First-principles data

Q: What does r²SCAN give for TlGd2CuS4 (Cmcm)?
A: The spacing between the uppermost valence band and the next one of like spin is 0.00 eV.